RbCrTeS (Cm, no. 8) was studied in PET-OMat-S (machine-learned potential), where its incompressibility equals 39 GPa. Within PET-OMat-S (machine-learned potential), Nb2VW (Fm-3m, no. 225) is found to have an incompressibility of 192 GPa. SnSi2Ge4C (Pm) was studied in PET-MAD-S 1.6 (machine-learned potential), where its incompressibility equals 79 GPa. BeCdSi2Bi4 (I-4, no. 82) was studied in PBEsol, where its incompressibility equals 46 GPa. MnW3B8 (Fmmm, no. 69) was studied in MACE-MPA-0 (machine-learned potential) (remark: not the ground state), where its incompressibility equals 219 GPa. Within SevenNet-l3i5+D3(BJ) (machine-learned potential), HgGaAlTe2SSe (P1, no. 1) is found to have an incompressibility of 35 GPa. Within HSE06+D3(BJ), Ga3Al3Te2SeS3 (P31m) is found to have an incompressibility of 36 GPa. Within MACE-MPA-0 (machine-learned potential), CdAl4P4Te (R3m, no. 160) is found to have an incompressibility of 79 GPa. PtCu3 (P63/mmc, no. 194) was studied in PBEsol, where its incompressibility equals 194 GPa. TiTaNb2Mo4 (R-3m, no. 166) was studied in PET-MAD-S 1.6 (machine-learned potential), where its incompressibility equals 153 GPa. K3As (P63/mmc, no. 194) was studied in PET-OMAD-S (machine-learned potential), where its incompressibility equals 13 GPa. Zr4C3O (Cmmm) was studied in PBEsol, where its incompressibility equals 233 GPa.